Simulation summary

Compound, Case, Functional, Remark, Result
the reaction Al(dmap)I* → Al(dmap)* + I* on Al-terminated Ni2Al3(10-11), dmap: 1-dimethylamino-2-propoxide, rev-vdW-DF2, -, Al-I distance in the transition state (breaking bond) 3.19 Å; magnitude of the transition state's imaginary frequency (rigid slab) 91 cm-1; net Bader charge on the adsorbate in the transition state -0.94 e; zero-point correction to the forward barrier -0.01 eV
"Si₃N₄ (amorphous, surface NH₂: 4.3 nm⁻², surface NH: 4.3 nm⁻²)", "etch step (*N)3SiF + HCl(g) → (*N)2SiClF + *NH (HCl breaking the Si-N back bond), Si site, starting coordination 1 F (1.60 Å) + 3 N (1.73, 1.76, 1.78 Å), rupture of the 1.73 Å bond, lateral cell area 1.16 nm²", transition-state theory on RPBE//r2SCAN+rVV10, "r2SCAN+rVV10 missed its lab check on barriers; a higher saddle may lie on the way; a lower path may exist; a proton is already shared or passed in the adsorbed state; its edge-sharing tetrahedra may be unusually reactive; one patch of a glass that a learned potential made; one site of one small amorphous model; the surface is metastable, as it has a lower form", "log10 of the rate constant of crossing the barrier in s⁻¹ (from the adsorbed state, 25 °C) -10.9; log10 of the rate constant of crossing the barrier in s⁻¹ (from the adsorbed state, 250 °C) -0.9; log10 of the rate constant of crossing the barrier in s⁻¹ (from the adsorbed state, 600 °C) 4.5"
gaseous SiCl(NHMe), name: chloro(methylamido)silicon, binary-encounter-Bethe (BEB) theory on G0W0 levels//ωB97X-D3(BJ), this method missed its lab check, peak total electron-impact ionization cross section 12.5 Å²
V_S carrying 2 extra H atoms near the amorphous SiO₂/single-layer MoS₂ interface, "1.5 Å inside the MoS₂ monolayer, measured from interface 1", HISS, one site in one model; the same calculation in HSE06 missed its lab check, transition level above valence band of monolayer MoS2 (+2/+1) 0.30 eV; transition level above valence band of monolayer MoS2 (+1/0) 0.99 eV; transition level above valence band of monolayer MoS2 (0/-1) 1.25 eV